First-principles data

According to r2SCAN on HSE06 geometries, Fe on Ga's site next to a vacancy of Ga in wurtzite GaN (space group P63mc) (charge -2, spin 3, about C1 symmetry, nucleus: N with 3 Ga at 1.92 to 1.93 Å, 3.88 Å from the atom with the most spin) has a ¹⁴N NQCC of 3.58 MHz and a Voronoi atomic spin population ρ of 0.785 electrons.

At the PBE0-D3(BJ)//ωB97X-D3(BJ) level, gaseous Mo(cod)(CO)3 (name: tricarbonyl(1,5-cyclooctadiene)molybdenum) (remark: not checked against measurements) shows a first vertical ionization energy of 7.12 eV, an adiabatic ionization energy of 6.91 eV, a vertical electron affinity (VEA) of 1.18 eV, an adiabatic electron affinity (EA_a) of 1.44 eV and a vertical electron detachment energy of the anion of 1.76 eV.

At the LAK on r2SCAN geometries level, an O atom (bonded to 1 In and 3 Zn; 1.70 Å from the defect) at interstitial H (charge +1; as a hydroxyl; nearest metals Zn at 2.2 Å, Zn at 2.3 Å, Zn at 2.4 Å, In at 2.8 Å and In at 2.9 Å) in amorphous indium gallium zinc oxide with an atomic ratio of In:Ga:Zn = 5:1:6 (remark: such values missed their lab check; a learned potential made the glass) shows a ¹⁷O quadrupolar coupling constant C_Q of -2.95 MHz.

At the HSE06-D3//r2SCAN+rVV10 level, hexafluoroacetylacetone (enol) adsorbed on amorphous Al2O3 with 7.2 OH per nm² (adsorbed without dissociation, 0.90/nm²) (remark: not checked against measurements; one small patch, and a learned potential made the glass; the surface is metastable, as it has a lower form) shows an energy of adsorption, negative when adsorption is favorable of -1.20 eV.

According to RPBE//r2SCAN+rVV10, the removal of one surface atom as Rh(g) on Rh(111) + 12.1 H/nm² (adsorbed on the bare surface) (0.75 nm^2 surface supercell) (remark: not checked against measurements; an upper bound; its electronic state is in doubt; r2SCAN+rVV10's magnetism here may be an artefact) has a ΔE_rem (minimum over sites found, any ligands supplied by the surface) of 5.96 eV.

At the ωB97M-V//r2SCAN+rVV10 level, the reaction O-H* + Ru(EtCp)2 → O-Ru(EtCp)* + EtCpH (Ru(EtCp)2 = bis(ethylcyclopentadienyl)ruthenium) at a full inhibitor layer of acetic acid (bound by AcOH + OH* → C2H3O2* + H2O; 6.7 per nm²), less one molecule per cell, on amorphous HfO₂ with 6.7 OH per 100 Å² of surface (simulation cell cross-section 1.19 nm²) (remark: not checked against measurements; a surface atom is drawn up, over an unknown barrier; one patch of a glass that a learned potential made; other bonds change too) shows a reaction energy from the separated reactants to the adsorbed products of 1.53 eV and a ΔE, separated reactants → separated products of 2.64 eV.

At the harmonic transition-state theory on RPBE//rev-vdW-DF2 level, the F-transfer step from adsorbed SiF₂CH₃ to the Ru(0001) surface, SiF₂CH₃* → SiFCH₃* + F* shows a log10 of the forward rate coefficient in s⁻¹ at 200 °C of 2.2, a log10 of the forward rate coefficient in s⁻¹ at 300 °C of 4.1, a log10 of the forward rate coefficient in s⁻¹ at 400 °C of 5.5 and a 300 °C reverse rate constant per site at unit coverages, log10(k/s⁻¹) of 9.8.

At the r2SCAN+rVV10 on r2SCAN geometries level, cleavage through a sheet of Si on Al sites in the (111) plane of aluminum (Al) (space group Fm3̄m, #225) (Si coverage 3.63 atoms nm⁻² or 1 per 4 primitive 1×1 cells, no net cell charge, cleavage through a 2.30 Å interlayer gap) (remark: the same calculation in r2SCAN missed its lab check) shows a change in relaxed cleavage energy per silicon atom (energy of segregation from the crystal to the cleaved surface, negative means embrittlement) of -0.15 eV and a relative change in relaxed work of separation with respect to the pure crystal of -4.0 %.

At the RPBE//rev-vdW-DF2 level, MoOCl4 adsorbed on Mo(110) precovered with 8.0 Cl per nm² (1.12 nm² cell) (remark: the same calculation in rev-vdW-DF2 missed its lab check on clean surfaces; the layer rearranges into a higher form than its reference, and a lower one may exist; an adsorbed state may be short-lived; it may split as it lands; it binds differently on the clean surface) shows a change in adsorbate binding energy from the clean surface (positive = weakened, negative = strengthened) of 4.71 eV.

At the B2GP-PLYP-D3(BJ)//ωB97X-D3(BJ) level, gaseous TiHF (name: fluorohydridotitanium) (remark: not checked against measurements) shows a first vertical ionization energy of 7.88 eV, an adiabatic ionization energy of 7.65 eV and a vertical electron affinity (VEA) of 0.52 eV.

According to transition-state theory on ωB97M-V//r2SCAN+rVV10 with a CCSD(T) cluster correction, the reaction O-H* + Si(nPr)Cl3 → O-SiCl3* + C3H8 (first ligand exchange) on amorphous SiO2 with 4.1 OH per nm² (1.45 nm² cell) (remark: r2SCAN+rVV10 missed its lab check on barriers; one patch of a glass that a learned potential made) has a log10 of the gas-surface reaction rate in s⁻¹ per free site at a reactant gas pressure of 1 Torr and 100 °C of -20.0, a log10 of the gas-surface reaction rate in s⁻¹ per free site at a reactant gas pressure of 1 Torr and 200 °C of -16.0, a log10 of the gas-surface reaction rate in s⁻¹ per free site at a reactant gas pressure of 1 Torr and 300 °C of -13.3, a log10 of the gas-surface reaction rate in s⁻¹ per free site at a reactant gas pressure of 1 Torr and 400 °C of -11.5, a log10 of the rate constant in s⁻¹ from the adsorbed state at 100 °C of -17.7 and a log10 of the rate constant in s⁻¹ from the adsorbed state at 200 °C of -11.4.

According to scalar-relativistic r2SCAN, a two-atom system of uncharged Ca and Xe in free space (energetically most favorable electronic state identified) has a relative energy E_rel of the second-lowest vs. the lowest electronic configuration found at 1.5 Å of 0.02 eV, a relative energy E_rel of the second-lowest vs. the lowest electronic configuration found at 1.6 Å of 0.53 eV and a relative energy E_rel of the second-lowest vs. the lowest electronic configuration found at 2.4 Å of 0.97 eV.